Calculated properties

gas-phase dissociative electron attachment e⁻ + TeMe(SMe) → TeMe + SMe⁻ / B2GP-PLYP-D3(BJ)//ωB97X-D3(BJ) (remark: not checked against measurements) / thermodynamic threshold (T = 0 K): 0.39 eV
gaseous Ge(SH)2, name: bis(sulfanyl)germanium / ωB97M-V//ωB97X-D3(BJ) / energy of the optimised cation relative to the vertically ionised molecule: -0.31 eV / negative-ion energy change on relaxing from the neutral's geometry: -0.30 eV
a-Al2O3 (7.2 OH/nm²), reaction [C5HF6O2]* + MoCl5 → Cl* + [C5HF6O2]MoCl4* at a full inhibitor layer of hexafluoroacetylacetone (enol) (bound by Hhfac + OH* → C5HO2F6* + H2O; 2.7 per nm²), 1.11 nm² cell / optB88-vdW//r2SCAN+rVV10 (remark: not checked against measurements; from a constrained structure, not a true saddle; one patch of a glass that a learned potential made; the slab has a lower form) / TS energy relative to separated reactants: 2.88 eV / transition-state energy relative to the adsorbed state: 3.53 eV
monoclinic HfO2, H_{i}-F_{i}, net spin 1 μB at charge +1 and 0 μB at charge 0 / HISS (remark: the host also self-traps holes; such barriers missed their lab check, and real ones can be far lower) / classical h⁺ capture barrier (CCD curve crossing, q_initial = 0): 0.01 eV / activation barrier for capture of a hole at charge 0, Marcus model: 0.01 eV
slab model of the monoclinic ZrO2 (100) surface (P21/c, free-standing, 6 cation layers), with 1 HCl taken up on each face per 28 Å² cell / HSE06 on r2SCAN+rVV10 geometries (remark: not checked against measurements; sensitive to the arrangement of H; the k-mesh can miss a band edge) / mean ionization potential (IP) of the top and bottom surfaces: 9.00 eV / E_ea averaged over the two sides: 4.14 eV / calculated band gap E_g (counting any surface states): 4.86 eV
atomic P adsorbed on Si-terminated C54-TiSi2(111) / RPBE//rev-vdW-DF2 (remark: the same calculation in rev-vdW-DF2 missed its lab check) / E_f (vs. PH3(g), H2(g)): -0.46 eV
SiGe (F-43m) with Al replacing 0.926% of the Ge atoms (2.2×10²⁰ cm⁻³), ordered alloy, periodic array of neutral dopants, at the undoped r2SCAN lattice, no spin-orbit coupling / TASK on r2SCAN geometries (remark: not checked against measurements) / no. of itinerant holes per dopant atom: 1
bare Ru(0001), reaction HfCp(NMe2)3 → C11H22HfN3* + H* (by C-H scission; HfCp(NMe2)3 = (cyclopentadienyl)tris(dimethylamido)hafnium) at a full inhibitor layer of N,N-dimethylaniline (bound by PhNMe2 → C8H10N* + ½ H2; 1.9 per nm²), 1.57 nm² cell / r2SCAN+rVV10 / Bader atomic charge of the Ru atom taking part in the reaction, at the transition state: 0.02 e / Bader atomic charge of the C atom taking part in the reaction, at the transition state: 0.47 e / Bader atomic charge of the H atom taking part in the reaction, at the transition state: -0.19 e
the gas-phase ion-pair formation e⁻ + TaF2(NH2) → TaF(NH2)⁺ + F⁻ + e⁻ / ωB97M-V//ωB97X-D3(BJ) (remark: not checked against measurements; a ground state's spin is unsure) / thermodynamic threshold (T = 0 K): 10.51 eV
amorphous InGaO_x (In/Ga = 2/1), In atom (with a share of the trapped electrons; neighbours O at 2.08, 2.10 and 2.12 Å; nearest metal In at 2.90 Å; 3.64 Å from the defect) at interstitial H (charge -1; as a hydroxyl; nearest metals Ga at 2.3 Å, In at 2.6 Å, Ga at 2.7 Å, In at 3.0 Å and Ga at 3.5 Å) / HSE06 ΔSCF on r2SCAN geometries (remark: not checked against measurements; a learned potential made the glass; it may ionize in a larger cell; metals trap two of the electrons, and in HSE06 such forms are almost never as stable as charge +1; includes a lasting rearrangement of the glass; without the cell's charged background, about 0.2 eV higher per unit of positive charge) / In 3d core-level shift (CLS) from the mean In binding energy in the pristine film: -1.10 eV
the reaction SiBr3* → SiBr2* + Br* on Si-terminated ZrSi2(021) (axes c < a < b) / harmonic transition-state theory on r2SCAN+rVV10//rev-vdW-DF2 (remark: the same calculation in rev-vdW-DF2 missed its lab check on barriers; no saddle was found on the path) / log10 of the forward rate coefficient in s⁻¹ at 200 °C: 10.4 / log10 of the forward rate coefficient in s⁻¹ at 300 °C: 10.9 / log10 of the forward rate coefficient in s⁻¹ at 400 °C: 11.4 / common logarithm of the rate constant of the back reaction in s⁻¹ per site, at 300 °C and unit coverages: 3.0
CsCl-type CaTl in #221, r2SCAN structure / LAK + Boltzmann transport with a constant relaxation time (remark: the same calculation in r2SCAN missed its lab check on Hall coefficients for a constant mean free path) / weak-field ordinary Hall coefficient at 295 K: 0.320 ×10⁻¹⁰ m³/C
gaseous ZnCl2(AsH3), name: (arsine)dichlorozinc / ωB97M-V//ωB97X-D3(BJ) (remark: not checked against measurements) / first vertical ionization energy: 10.41 eV / EA_v: 0.05 eV / electron affinity (adiabatic): 0.92 eV / first VDE of the corresponding monoanion: 2.27 eV
cubic V in #229, interstitial N (N_{i}) diffusion, under 1 bar each of NH3 and H2, as if the solution stayed dilute and no compound formed / r2SCAN+rVV10 + harmonic transition-state theory on rescaled r2SCAN geometries and vibrations (remark: the same calculation in r2SCAN missed its lab check on diffusivities; run without spin, though r2SCAN would give the crystal moments; beyond the dilute limit, so only a formal value) / common logarithm of the permeability coefficient in atoms per metre per second at 100 °C: 40.4 / common logarithm of the permeability coefficient in atoms per metre per second at 400 °C: 33.0 / common logarithm of the permeability coefficient in atoms per metre per second at 800 °C: 29.8
wz-GaN with a cation-site Yb concentration of 8.33%, stress-free, one quasi-random Ga44Yb4N48 cell / DFT (r2SCAN) (remark: not checked against measurements) / piezoelectric coupling coefficient k_t^2: 2.9 %
phosphorus-doped oxide (PSG) with 1 P per 8 Si (Si32P4O74 cell), reaction Si-O + HBr → Si-Br + H-O of one molecule with one Si-O bond, at one 1.62 Å bond picked as typical, with the attacked Si bonded to 4 O, and the leaving O to 2 Si at an angle of 148° to the bond / r2SCAN+rVV10 (remark: the glass is a bond-switching model) / ZPE correction to the energy of the reactant complex (relative to the isolated molecule and pristine glass): 0.06 eV / ΔZPE of reaction (vs. free molecule + bare glass): 0.14 eV
S on Mo's site in free-standing monolayer 2H-MoS2 / r2SCAN+rVV10 / thermodynamically stable charge state with the Fermi level at mid-gap: 0.00 e
cubic Y2O3, H_{i}-N_{O}, charge 0, atom: Y with 5 O at 2.26 to 2.30 Å, 1 N at 2.31 Å and 1 H at 2.35 Å, 2.3 Å from the defect / r2SCAN ΔSCF (remark: such values missed their lab check, which had only other elements) / Y 3d BE shift referenced to the same crystallographic site in the pristine host: -0.26 eV / ΔE_B(Y 3d) relative to the perfect-crystal Y site average: -0.29 eV / initial-state Y 3d binding-energy shift with respect to the corresponding site in the pristine crystal: -0.18 eV / final-state contribution to the Y 3d core-level shift relative to the same site in the perfect crystal: -0.08 eV
3C-SiC (space group F-43m) doped with 3.0×10²¹ cm⁻³ In occupying 6.25% of the C sites, periodic array of neutral dopants, at the undoped r2SCAN lattice, no spin-orbit coupling / HSE06 on r2SCAN geometries (remark: not checked against measurements; the valence band edge is ill-defined) / calculated mean energy of the In p level in the gap (above the valence band edge): 1.56 eV / calculated bottom of the In p level in the gap (above the valence band edge): 1.52 eV / calculated top of the In p level in the gap (above the valence band edge): 1.59 eV / In p gap-state occupancy: 100 % / share on In of the In p level in the gap: 31 %
pair of neutral He and F atoms in vacuum, lowest electronic state found, classical scattering by the repulsive part of the potential, by centre-of-mass energy / scalar-relativistic ωB97M-V (remark: not checked against measurements) / transport cross-section σ_tr at E = 100 eV: 0.595 Å² / transport cross-section σ_tr at E = 300 eV: 0.272 Å² / transport cross-section σ_tr at E = 1000 eV: 0.0912 Å² / transport cross-section σ_tr at E = 3000 eV: 0.0245 Å²
CHNC(a) → CNC(a) + H(a) on the Co(0001) facet / harmonic transition-state theory on rev-vdW-DF2 (remark: this method missed its lab check on barriers) / log10 of the forward rate coefficient in s⁻¹ at 200 °C: 7.6 / log10 of the forward rate coefficient in s⁻¹ at 300 °C: 8.5 / log10 of the forward rate coefficient in s⁻¹ at 400 °C: 9.2 / common logarithm of the rate constant of the back reaction in s⁻¹ per site, at 300 °C and unit coverages: 8.3
reaction (MeCp)* → cyclo[C(CH2)CHCHCHCH]* + H* on Rh(111) / RPBE//rev-vdW-DF2 (remark: not checked against measurements) / energy change of the surface reaction, each species adsorbed on its own: -0.21 eV
loss of one O atom from adsorbed CH3O to the Al/Ni-terminated NiAl(110) surface, leaving CH3* and O* / RPBE//rev-vdW-DF2 (remark: not checked against measurements) / energy change of the surface reaction, each species adsorbed on its own: -0.08 eV
amorphous InGaO_x (In/Ga = 1/1), Ga atom (bonded to 4 O; 3.54 Å from the defect) at interstitial H (charge -1; as H on metal; nearest metals In at 1.9 Å, In at 2.0 Å, Ga at 2.6 Å, In at 2.9 Å and Ga at 3.4 Å) / DFT (r2SCAN) (remark: such values missed their lab check; a learned potential made the glass; usually not the lowest form at this charge; includes a lasting rearrangement of the glass) / C_Q (e²qQ/h) of ⁷¹Ga: 26.6 MHz / electric field gradient asymmetry parameter: 0.53
HfZrO4 in Pc, Cu on Hf's site, polar orthorhombic phase, Hf and Zr in alternate (001) planes, charge 0, spin 3/2, about C1 symmetry, nucleus: Hf with 7 O at 2.01 to 2.36 Å, 4.01 Å from the atom with the most spin / PBEsol on HSE06 geometries (remark: a lower, rearranged state exists) / spin density integrated over the atom's Voronoi cell: -0.007 electrons
monoclinic InGaZnO4 in #10, F_{O}-Al_{Ga}, Ga and Zn ordered in rows, charge +1, on the O site with 1 Ga at 1.94 Å and 3 In at 2.21 to 2.23 Å, atom: O with 1 Al at 1.79 Å, 1 Ga at 1.91 Å and 1 Zn at 2.01 Å, 1.8 Å from the defect / DFT (r2SCAN) / ground-state q_Bader(O): -1.44 e / O Bader charge variation ΔQ with respect to the perfect lattice: -0.14 e
hexagonal BaPdAs in #187, r2SCAN structure / r2SCAN with spin–orbit coupling + Boltzmann transport with a constant relaxation time (remark: the same calculation in r2SCAN missed its lab check on Hall coefficients for a constant mean free path; without dispersion, so weakly bound layers or chains may lie too far apart; so anisotropic that a polycrystal's value can lie far from the mean) / 295 K ordinary Hall coeff. (low field, B along a, − for electrons, + for holes): 3.28 ×10⁻¹⁰ m³/C / low-field ordinary R_H (295 K, H ∥ c): 5.22 ×10⁻¹⁰ m³/C / ordinary Hall coefficient R_0 in the weak-field limit at 295 K, averaged over directions (negative for electron-like carriers): 3.93 ×10⁻¹⁰ m³/C
3C-SiC in #216, Ta_{C} defect, charge +3, Ta relaxed off the site, like an interstitial beside a vacancy, no free-carrier scattering, 1e20 defects/cm³ / PBEsol (partly with r2SCAN force constants) + T-matrix and Boltzmann transport (remark: the same calculation in r2SCAN missed its lab check on dopants that give free carriers; the defect's scattering is probably a little low) / average phonon-defect scattering rate at 2 THz: 6.3 ns⁻¹ / average phonon-defect scattering rate at 3 THz: 240 ns⁻¹ / average phonon-defect scattering rate at 4 THz: 590 ns⁻¹ / average phonon-defect scattering rate at 6 THz: 290 ns⁻¹ / average phonon-defect scattering rate at 8 THz: 210 ns⁻¹ / average phonon-defect scattering rate at 12 THz: 240 ns⁻¹
amorphous In-Ga-Zn oxide (In:Ga:Zn = 4:2:3), Zn atom (with a share of the trapped electrons; neighbours O at 1.95, 1.98 and 2.13 Å; nearest metal In at 2.72 Å; 1.77 Å from the defect) at an O vacancy (charge 0; the missing O was bonded to 3 In and 1 Zn; nearest metals Zn at 1.8 Å, In at 2.1 Å, In at 2.6 Å, In at 2.7 Å and Ga at 3.1 Å) / HSE06 ΔSCF on r2SCAN geometries (remark: not checked against measurements; a learned potential made the glass) / Zn 2p core-level shift (CLS) from the mean Zn binding energy in the pristine film: -0.19 eV
tetragonal (P42/nmc) Hf0.5Zr0.5O2:Gd with Gd at a cation-site fraction of 12.5% and compensating V_O at an O-site fraction of 3.12%, stress-free, one quasi-random Hf14Zr14Gd4O62 cell / DFT (LDA) (remark: not checked against measurements; the tetragonal cell is distorted, and is tetragonal only on average; nearer to cubic than to tetragonal) / direction-averaged optical permittivity: 5.26
reaction Mo(HN(CH3)2)(N(CH3)2)(NH2)* → Mo(N(CH3)2)(NH2)* + HN(CH3)2* on Mo/N-terminated β-Mo2N(001) / r2SCAN+rVV10//rev-vdW-DF2 (remark: the same calculation in rev-vdW-DF2 missed its lab check; only an estimate, as no saddle converged) / E_a from the adsorbed reactant: 0.85 eV
N_Al defect 2.2 Å beneath the Al/Rh-terminated (110) surface of RhAl, N relaxes off the site / rev-vdW-DF2 (remark: this method missed its lab check on pure metals) / substitution energy of N for Al (N referenced to gas-phase NH3 minus 3/2 H2, Al to solid Al): 4.98 eV / E_seg (vs. equivalent site 4.3 Å deep, negative when this site is preferred): -0.69 eV